Simulation summary

VASP (HSE06 on PBE+U geometries) run on Sr in Al10Ga26N36 finished: trap energy ET − EV = 1.237 eV, hole capture barrier = 0.266 eV, log₁₀ of the hole capture rate constant = -8.23 cm³/s, temperature of the DLTS peak = 571 K
HSE (25% exact exchange, 33% in cubic BN) defect energies in mass action run on BP with 10^19.7 beryllium dopant atoms per cubic centimetre, synthesized at 1100 °C with the anion share set to 0.29 finished: log10 p (cm^-3) = 19.69, log10 of the solubility limit in cm⁻³ = 19.08, supersaturation (μ − μ_sat) = 0.355 eV